Simulation summary

orthorhombic CuZnI3 (C2221, orthorhombic); r2SCAN+rVV10; formation energy per atom: -0.47 eV per atom
cubic Au2HfAl (Fm-3m, cubic); r2SCAN; formation energy per atom: -0.52 eV per atom
orthorhombic Mn2Co2NiGeSb (Pmn21, orthorhombic); r2SCAN; formation energy per atom: -0.26 eV per atom
RbNbTe2 (P63/mmc); r2SCAN; formation energy per atom: -0.76 eV per atom
Hf2Ni3Pd3 (P63/mmc); r2SCAN; formation energy per atom: -0.62 eV per atom
Cd7Sb2Te4 (P42/nmc); r2SCAN+rVV10; formation energy per atom: -0.33 eV per atom
RbLi11TaSb3S16 (P21); r2SCAN+rVV10; formation energy per atom: -1.07 eV per atom
monoclinic ZrSnO4 (P2/c, monoclinic); r2SCAN; formation energy per atom: -2.77 eV per atom
rhombohedral CsHfSbTe (R3m, rhombohedral); r2SCAN+rVV10; formation energy per atom: -0.86 eV per atom
tetragonal Cu2O (cuprous oxide) (I41/amd, tetragonal); r2SCAN; formation energy per atom: -0.39 eV per atom; vs experiment: Cu2O (α): formation enthalpy -166.69 kJ/mol (298 K)
triclinic Cs8Mo3AsO16 (P-1, triclinic); r2SCAN+U; formation energy per atom: -2.08 eV per atom
triclinic La16In14SnRuO48 (P1, triclinic); r2SCANh; formation energy per atom: -2.79 eV per atom
Ni4MnO6 (C2/m); r2SCAN+U; formation energy per atom: -1.37 eV per atom
rhombohedral Mg3NiTi4N8 (R-3m, rhombohedral); r2SCAN; formation energy per atom: -1.40 eV per atom
orthorhombic ThCo3 (Pnma, orthorhombic); r2SCAN; formation energy per atom: -0.01 eV per atom
monoclinic MgTa10O26 (Pc, monoclinic); r2SCAN; formation energy per atom: -3.06 eV per atom
CrNiP2 (P63/mmc); r2SCAN; formation energy per atom: -0.43 eV per atom
Ba6PdTi23O54 (Pm); r2SCAN; formation energy per atom: -3.27 eV per atom
orthorhombic Sr7PbCu16O24 (Pmmm, orthorhombic); r2SCAN+U; formation energy per atom: -1.50 eV per atom
Ca5Sn2As6 (Pbam); r2SCAN+rVV10; formation energy per atom: -1.05 eV per atom
Co15Ge2Si3 (I4/mmm); r2SCAN; formation energy per atom: -0.15 eV per atom
monoclinic NiIr3Si4 (Pm, monoclinic); r2SCAN; formation energy per atom: -0.69 eV per atom
monoclinic TiSi2O6 (C2/c, monoclinic); r2SCAN; formation energy per atom: -3.10 eV per atom
orthorhombic KCu2SiS4 (Pbcm, orthorhombic); r2SCAN; formation energy per atom: -0.73 eV per atom